Computed values

We ran DFT (r2SCAN) on AmCaSr2O6 (#14) and found that its mean Bader charge (Sr) is 1.62 e, its mean Bader charge (Ca) is 1.58 e, its mean Bader charge (Am) is 2.49 e and its mean Bader charge (O) is -1.22 e. When Fe22ScB6 (#225) is calculated with DFT (r2SCAN), the mean Bader charge (Sc) is 1.44 e, the mean Bader charge (Fe) is 0.20 e and the mean Bader charge (B) is -0.97 e.